Calculated properties

LiZn2AlSe4 (I-42m, No. 121) by DFT-r2SCAN → enthalpy of formation -1.05 eV per atom
Cu2AuIn (P4/mmm, No. 123) by rev-vdW-DF2 → lowest optical phonon frequency at Γ (imaginary shown as negative) 49.23 cm^-1
YNiHgGe2 (I-4m2, No. 119), under biaxial strain of +1.5% in the (001) plane by DFT-PBEsol → DOS near E_F (about ±0.2 eV) 0.265 states/eV per atom, elastic strain energy 3.481 meV/atom, direction-averaged in-plane stress σ_ip (positive for tension) 1.853 GPa
LuCuCd (P63/mmc, No. 194) by PET-MAD-S 1.6 (machine-learned potential) → enthalpy of formation -0.18 eV per atom
YC3O6H3 (R3m, No. 160) by DD-RSH-CAM → calculated band gap 8.37 eV
tungsten semicarbide (W2C) (R-3m, No. 166) by DFT-r2SCAN → enthalpy of formation 0.01 eV per atom; vs measured: W2C (phase not stated): formation enthalpy = -6.3 kcal/mol (298 K, combustion calorimetry)
ordered Mg0.25Hg0.25Zn0.5Se (P3m1, No. 156), with the lattice vectors of MgHgZn2S4 by DFT-HSE06 → calculated lowest direct band-gap energy E_dir 1.762 eV
CsLiGeF6 (P312, No. 149) by BEEF-vdW → effective mass of electrons 0.68 m_0
ordered CsBa0.25Sr0.75Bi (I-42m, No. 121) by DFT-r2SCAN → V/N 51.9 Å^3/atom
SnGe3 (R3m), +1.5% biaxial strain in the (0001) plane by HSEsol → calculated band gap 0.00 eV
BaGa2SeSTe2 (Ama2, No. 40) by DFT-r2SCAN → mass density 4.711 g/cm3, average nearest-neighbor distance 2.583 Å, unit cell dimension a 11.69 Å, lattice parameter b 6.530 Å, c-axis lattice parameter 11.88 Å, average distance from Se to its 2 nearest neighbors 2.436 Å
Ba4SrAu2S8 (I4/mmm) by DFT-PBEsol → bulk modulus 50 GPa
In2GaN3 (P-3m1, No. 164), +1.5% [0001] uniaxial strain by DFT-r2SCAN → V/N 11.7 Å^3/atom
Mg3CdSe4 (Cmmm), on the lattice of Mg3ZnSe4 by TPSSh → calculated lowest direct band-gap energy E_dir 1.766 eV
Cs3NaS (Pm-3m, No. 221) by mBJ → effective mass of electrons 0.36 m_0
MgCdSi2P4 (I-4), +2.4% biaxial strain in the (001) plane, other dimensions held by DFT-PBEsol → calculated lowest direct band-gap energy E_dir 1.301 eV